Task: estimate the r2SCAN+D3(BJ) result for rhombohedral MgS$_{4}$Sc$_{2}$ (R$\bar{3}$m, #166) (applied [11$\bar{2}$0]–[1$\bar{1}$00] shear of +5.4%).
Answer: hole effective mass m$_{h}$* harmonically averaged over directions 1.443 m0, strain energy per atom 3.688 meV/atom and shear stress 0.932 GPa

Q: What does DFT-PBEsol give for trigonal Cd$_{2}$Mg$_{4}$Se$_{3}$Te$_{3}$ (P3m1, #156)?
A: The hole effective mass m$_{h}$* harmonically averaged over directions is 0.337 m0, the polycrystalline shear modulus in the Voigt-Reuss-Hill approximation is 13.52 GPa, the aggregate Young's modulus Y (VRH) is 36.67 GPa, the C$_{11}$ is 64.93 GPa and the C$_{12}$ is 33.35 GPa.

Task: estimate the DFT-r2SCAN result for Mg2Hg3Zn2S7 (R3m).
Answer: hole effective mass m$_{h}$* harmonically averaged over directions 0.418 m0

Task: estimate the r2SCAN+rVV10 result for Te (R-3) (at 1.5 GPa).
Answer: hole effective mass m$_{h}$* harmonically averaged over directions 0.138 m0
As measured, Te (P3121) at ambient pressure has a hole mass of 0.19 m_e (density-of-states).

Q: What does DFT-HSE06 give for triclinic HfMo$_{2}$O$_{10}$Ti (P$\bar{1}$, #2) (+2.4% strain along the [001] axis, no transverse cell relaxation) (remark: doubtful)?
A: The hole effective mass m$_{h}$* harmonically averaged over directions is 5.140 m0.

Task: estimate the DFT-r2SCAN result for orthorhombic BaGa$_{2}$Se$_{2}$Te$_{2}$ (Cccm, #66).
Answer: hole effective mass m$_{h}$* harmonically averaged over directions 0.661 m0, polycrystalline shear modulus in the Voigt-Reuss-Hill approximation 15.12 GPa, aggregate Young's modulus Y (VRH) 38.04 GPa, ν$_{H}$ 0.258 and polycrystalline longitudinal elastic wave velocity v$_{l}$ 3.059 km s⁻¹

Q: What does DFT (LDA) give for orthorhombic InO$_{7}$Pt$_{2}$Y (Imma, #74)?
A: The hole effective mass m$_{h}$* harmonically averaged over directions is 1.459 m0.

Q: What does DFT (LDA) give for monoclinic AlIn$_{2}$Se$_{2}$Te (Cm, #8) (-3% (001) biaxial strain, out-of-plane dimension fixed)?
A: The hole effective mass m$_{h}$* harmonically averaged over directions is 0.284 m0.